DFT results

| formula | space group | case | functional | remark | result |
|---|---|---|---|---|---|
| Fe4Co3Ni9 | P-4m2 | Pd substituting for Ni (site 3 of 5), 11.1% Pd | HSE | - | average DOS within approximately ±0.4 eV of the Fermi level 0.223 states/eV per atom; electron spin polarization in an energy window around EF -22.29 %; total magnetic moment per cell 25.93 Bohr magnetons; max. atomic spin moment ms 3.572 Bohr magnetons |
| TaPtAl | F-43m | neutral Al-on-Pt antisite, 24-atom cell | GGA-PBEsol | doubtful: the moment doesn't fit the electron count, so bands are partly filled on this k-mesh | total magnetic moment per cell 0.779 Bohr magnetons; max. atomic spin moment ms 0.100 Bohr magnetons |
| Ga₂BP₃ | P3m1 | neutral gallium vacancy (site 4 of 4), 48-atom cell, from the pure elements | DFT-LDA | doubtful: it includes the strain energy of another functional's geometry | energy of formation 3.32 eV |
| Ni5S8 | C2/m | - | HSE | doubtful: it includes the strain energy of another functional's geometry | enthalpy of formation -0.31 eV per atom |
| LaRhGa | P6₃/mmc | neutral lanthanum vacancy, 24-atom cell | GGA-PBEsol | doubtful: the average over energy may be far from the value at the Fermi level itself, and can even change the other way | average DOS within approximately ±0.4 eV of the Fermi level 0.677 states/eV per atom |
| Rb₂SrSnTe₄ | I4̄2m | - | HSE12s | - | computed minimum direct energy gap 1.981 eV |
| TiIrCoAl | P4mm | (110)-oriented surface, 8.5 Å film | SG4 | - | E_vac − EF 4.58 eV |
| Mg5AgZn2 | Fmmm | neutral Mg vacancy (14-fold site), 32-atom cell, from the pure elements | DFT-LDA | doubtful: it includes the strain energy of another functional's geometry | energy of formation 1.75 eV |
| Rb₄Au₂O | C2/m | - | r²SCAN | - | enthalpy of formation -0.63 eV per atom |
| Ga₅N₂PAs₂ | R3m | (112̄0)-oriented surface, 3.6 Å film | HSEsol | doubtful: it includes the strain energy of another functional's geometry | surface formation energy 0.27 J/m2 |
| Ca6LaTe8 | I4/mmm | neutral Te vacancy (6-fold site), 30-atom cell, from the pure elements | r²SCAN | - | energy of formation 1.72 eV |
| WCo₅ | P6̄2m | tantalum dopant on a tungsten site, 1 in 6 | r²SCAN | - | average DOS within approximately ±0.4 eV of the Fermi level 0.969 states/eV per atom; electron spin polarization in an energy window around EF -37.49 %; total magnetic moment per cell 38.42 Bohr magnetons; max. atomic spin moment ms 1.571 Bohr magnetons |
| AsS2 | C2 | sheet, 1 layer | HSE06+D3 | - | computed minimum direct energy gap 3.539 eV; hole effective mass mh* harmonically averaged over directions 0.621 m0 |
| Pb5STe3Se | Imm2 | - | SevenNet-l3i5 (machine-learned potential) | - | enthalpy of formation -0.45 eV per atom |
| BaSbAs₂ | C2/m | lead dopant on an antimony site, 1 in 8 | HSE | - | average DOS within approximately ±0.4 eV of the Fermi level 0.126 states/eV per atom |
| Mg₂RhAu | Fm3̄m | (110)-oriented surface, 4.5 Å film | r²SCAN | - | surface formation energy 1.18 J/m2 |
| Hf₂TiS₂Se₄ | - | nanosheet | HSE | - | computed largest energy gap near the Fermi level 1.014 eV; computed HOMO-LUMO energy gap ΔEHL 1.014 eV |
| ordered CuAlSe₀.₅Te₁.₅ | Cm | - | r²SCAN | - | volume per atom 26.0 Å³ per atom |
| Ba₂ScIrO₆ | Fm3̄m | neutral oxygen vacancy, 30-atom cell | r²SCAN | - | average DOS within approximately ±0.4 eV of the Fermi level 0.273 states/eV per atom; electron spin polarization in an energy window around EF -80.30 %; total magnetic moment per cell 6 Bohr magnetons; max. atomic spin moment ms 1.116 Bohr magnetons |
| Ti₃IrO | Cmcm | (110)-oriented surface, 11.4 Å film | HSE | doubtful: the cells may differ in a second way, such as a distortion that only some of them made, so their differences needn't come from the stated change | E_vac − EF 3.47 eV |
| InGa₆As₇ | Imm2 | beryllium dopant on a gallium site (site 2 of 3), 1 in 12 | r2SCAN+D3(BJ)-ATM | - | ΔE_sub 0.82 eV |
| Mg4In3Ga2 | C2/m | - | GGA-PBEsol | - | lowest q = 0 optical phonon frequency ν_opt (minus sign if imaginary) 52.24 cm-1 |
| Cs2PbO2 | P-1 | - | AK13 | - | computed largest energy gap near the Fermi level 3.221 eV; computed HOMO-LUMO energy gap ΔEHL 3.221 eV |
| ZrCoC | P-62m | (10-10) surface, 20.6 Å film | HSE | doubtful: the cells may be in different spin or electronic states, so their differences needn't come from the stated change | E_vac − EF 3.50 eV |